Calculated properties

When the (110) tetragonal K₂CuO₂ surface (I4/mmm) (10.9 Å thick film) is calculated with r2SCAN, the CBM depth below vacuum is 3.51 eV. We ran HSE06 on a sheet of CrSCl (Pmmn) (2 layers) and found that its CBM depth below vacuum is 5.59 eV. We ran mTASK on the (010) orthorhombic Pb₅S₂SeTe₂ surface (Imm2) (12.4 Å thick film) and found that its CBM depth below vacuum is 2.15 eV. When the (010) monoclinic Al₃BNP₃ surface (Cm) (8.7 Å thick film) is calculated with HSE12, the CBM depth below vacuum is 4.15 eV. When a film, in (010) orientation, of Sr₂Zn₃O₅ (thickness ≈ 8 Å, indices referred to the ordered cell, Mg substituted for the outermost Zn) is calculated with r2SCAN, the CBM depth below vacuum is 2.11 eV. We ran r2SCAN+rVV10 on a two-dimensional structure of tetragonal Ag₂WSe₄ (I4̄2m) (1 ML) and found that its CBM depth below vacuum is 3.99 eV. We ran LDA on the (100) orthorhombic Pb₄CdS₅ surface (Immm) (8.2 Å thick film) and found that its CBM depth below vacuum is 3.66 eV. We ran HSE06 on the (112̄0) rhombohedral CdSnO₃ surface (R3c) (11.1 Å thick film) and found that its CBM depth below vacuum is 5.24 eV. When the (001) monoclinic NaFeGe₂O₆ surface (C2/c) (10.5 Å thick film) is calculated with r2SCAN+rVV10 (remark: not the ground state), the CBM depth below vacuum is 6.15 eV. When the (010) monoclinic Ba₂CN₂I₂ surface (C2/m) (9.5 Å thick film) is calculated with HSE06, the CBM depth below vacuum is 1.49 eV. When the (101) tetragonal InTe surface (I4/mcm) (8.1 Å thick film) is calculated with HSE06, the CBM depth below vacuum is 3.84 eV. We ran sX-LDA on the (101̄0) corundum-type In₂S₃ surface (3.8 Å thick film) and found that its CBM depth below vacuum is 4.53 eV. When the (11-20) surface of Y2CS (P63/mmc) (9.2 Å film) is calculated with HSE06, the CBM depth below vacuum is 2.87 eV. When the (100) orthorhombic Na₄LiI₅ surface (Immm) (4.4 Å thick film) is calculated with r2SCAN, the CBM depth below vacuum is 1.87 eV. When the (100) tetragonal MgCu₂GeSe₄ surface (I4̄2m) (14.3 Å thick film) is calculated with HSE06, the CBM depth below vacuum is 5.09 eV. When the (101) surface of TlSe-type KInS2 (I4/mcm) (12.6 Å film) is calculated with r2SCAN+SOC, the CBM depth below vacuum is 2.22 eV. When the (100) tetragonal AlBN₂ surface (P4̄m2) (9.8 Å thick film) is calculated with HSE12s, the CBM depth below vacuum is 2.81 eV. We ran r2SCAN+D3(BJ) on a sheet of YI3 (R-3) (1 layer) and found that its CBM depth below vacuum is 3.46 eV. When the (112̄0) rhombohedral MgTi₃O₆ surface (R3̄) (10.3 Å thick film) is calculated with HSE06, the CBM depth below vacuum is 3.32 eV. When a film, in (112̄0) orientation, of K₂CuCoH₆ (thickness ≈ 11 Å, indices referred to the ordered cell, Cl substituted for the outermost H) is calculated with r2SCAN, the CBM depth below vacuum is 4.68 eV. We ran r2SCAN on the (001) monoclinic InGaTe₃ surface (P2₁/c) (11.0 Å thick film) and found that its CBM depth below vacuum is 4.24 eV. We ran HISS+SOC on the (11-20) surface of CaLa2ZrO6 (R-3) (11.9 Å film) and found that its CBM depth below vacuum is 1.32 eV. We ran HSE06 on a film, in (112̄0) orientation, of In₄P₃Sb (film thickness ~11 Å, {110}-oriented with respect to the parent cubic axes) and found that its CBM depth below vacuum is 3.92 eV. When the (112̄0) trigonal Al₂WO₆ surface (P3̄1m) (4.8 Å thick film) is calculated with HLE17, the CBM depth below vacuum is 6.13 eV. When the (112̄0) rhombohedral LiAuH₂ surface (R3̄m) (7.8 Å thick film) is calculated with r2SCAN, the CBM depth below vacuum is 3.50 eV. We ran r2SCAN on the (100) orthorhombic GaAl₂PSb₂ surface (Imm2) (8.4 Å thick film) and found that its CBM depth below vacuum is 4.04 eV. We ran HSE03 on a two-dimensional structure of triclinic PdSe₆I₂ (P1̄) (4-layer-thick film) and found that its CBM depth below vacuum is 4.52 eV. We ran LDA on the (100) tetragonal SrGaAlSe₄ surface (P4/nbm) (7.7 Å thick film) and found that its CBM depth below vacuum is 3.97 eV. We ran r2SCAN+D3(BJ) on the (100) surface of In3Al2PAs4 (Imm2) (6.2 Å film) and found that its CBM depth below vacuum is 4.69 eV. When a two-dimensional structure of trigonal Pb₂Bi₂S₅ (P3̄m1) (1 ML) is calculated with LAK, the CBM depth below vacuum is 4.90 eV. When a two-dimensional structure of monoclinic Hf₄TiSSe₉ (Cm) (1 ML) is calculated with LDA, the CBM depth below vacuum is 5.55 eV. When the (100) surface of stannite Ag2CdGeSe4 (I-42m) (11.7 Å film) is calculated with LDA, the CBM depth below vacuum is 5.20 eV.